DFT results

Ti₂SnGeO₈ [P-1]
functional: SCAN
remark: doubtful: it includes the strain energy of another functional's geometry
excess enthalpy over a mechanical mixture of C2/m Sn₃GeO₈ and C2/m Ti₃GeO₈: 25.62 meV/atom

Ba2ZnMoO6 [Fm-3m], N substituting for O, 1 in 24
functional: GGA-PBEsol
remark: doubtful
total spin moment ms of the cell: 0.965 Bohr magnetons

Zn5S2Se2Te [R3m]
functional: GGA-PBE
unit-cell parameter a: 4.032 Å
c-axis lattice parameter: 49.54 Å
density ρ: 4.831 g/cm^3
mean distance to the closest neighbouring atom: 2.425 Å
minimum atomic pair distance r_min: 2.336 Å

roquesite (CuInS₂), point defect Ag_Cu, 1 in 8
functional: GGA-PBEsol
substitution energy: 0.4 eV

cuprite Cu₂O
functional: GGA-PBE
unit-cell parameter a: 4.325 Å
expt.: a = 4.27 Å

SnSi₄C₃Ge₂ [Cm], neutral point defect V_Si (site 3 of 4), 30-atom cell
functional: DFT-LDA
N(E) within ~0.4 eV of EF: 0.260 states/eV per atom

Ge₂N₂O (0 1 0) [Cmc2₁], 5.8 Å film
functional: PBE0@PBE
ionization potential: 7.6 eV

2H-SiGe (10-10), 13.6 Å film, hydrogen-capped
functional: HSE06@PBE
remark: doubtful: the k-mesh, or the interpolation on it, may be too coarse
ionization potential: 4.6 eV

Ni₂GeSi, (100) surface slab, about 9 Å thick
functional: GGA-PBEsol
unit-cell parameter a: 4.520 Å
lattice parameter b: 4.600 Å
mean distance to the closest neighbouring atom: 2.329 Å
out-of-plane distance between the outermost atoms: 8.058 Å

B₃NP₂ (1 0 0) [Imm2], 6.0 Å film
functional: GGA-PBEsol
γ_surf: 1.4 J/m^2

ZrAsBr [P3m1], sheet, 3 layers
functional: HSEsol
calculated minimum direct band gap: 0.707 eV

SrCdZnAs₂ [P3m1]
functional: GGA-PBEsol
calculated occupied-unoccupied gap: 0.141 eV